With Boltzmann equation in r2SCAN, we obtain for FePS in No. 14 a proportion of κ_L due to wave-like phonon tunnelling at 300 K (Boltzmann equation, r2SCAN) of 0.25 %, a lattice thermal conductivity anisotropy ratio κ_max/κ_min at 300 K (BTE, r2SCAN) of 1.07, a lattice thermal conductivity along the least conductive direction at 300 K (BTE, r2SCAN) of 61.86 W/(m·K), an average phonon broadening relative to mode frequency at 300 K from the BTE with the r2SCAN functional of 0.13 % and a directionally averaged lattice contribution to the thermal conductivity at 300 K (DFT, r2SCAN) of 64.1 W/(m·K). Calculations on LuWO4 in No. 2 with r2SCAN+U+rVV10 yield a bulk modulus B_0 of 167 GPa. With r2SCAN, we obtain for iron(II) aluminate in No. 227 a TD-DFT optical penetration depth δ_p at λ = 30.4 nm of 19.0 nm, a TD-DFT optical penetration depth δ_p at λ = 58.4 nm of 5.6 nm, a 30.4 nm reflectivity calculated with time-dependent DFT of 1.29 % and a 58.4 nm reflectivity calculated with time-dependent DFT of 19.9 %. Calculations on Ga4SiSb2Se in No. 121 with AMSET without the carriers' screening of phonons (r2SCAN's bands fitted to HSE06's, with spin-orbit coupling) yield a fraction of hole scattering due to polar phonons in the pure crystal at 600 K of 86 %, a p-type power factor anisotropy at 600 K (AMSET, best-axis peak over worst-axis value at the same doping) of 1.1, a doping-optimised p-type AMSET power factor along the most favourable axis at 600 K of 33.1 μW/(cm K²), a hole conductivity σ_p from AMSET (10¹⁹ holes/cm³, 600 K) of 146 S/cm and a μ_p from AMSET at 600 K and 10¹⁹ holes/cm³ of 91 cm²/Vs.